First-principles data

| crystal | symmetry | case | functional | remark | result |
|---|---|---|---|---|---|
| In4S3Se3 | C2 | (100) surface, 14.7 Å film | GGA-PBEsol | - | surface energy 0.4 J/m2 |
| monoclinic CoPSe | P2_1/c, monoclinic | P-site Si, 1 out of 8 | r²SCAN | - | lattice constant a 5.797 Å; lattice constant b 5.590 Å; lattice constant c 5.742 Å; mean distance from the doped site to its 4 nearest neighbours 2.302 Å; change in volume per atom 0.138 % |
| cubic Cs2LiFeCl6 | Fm-3m, cubic | (110) surface plane, thickness t = 14.1 Å | r2SCAN+rVV10 | not the ground state | magnetic moment 0.5 μB/atom |
| rhombohedral Sb4Te3 | R-3m, rhombohedral | (11-20) surface plane, thickness t = 6.5 Å | GGA-PBEsol | - | work function 4.5 eV |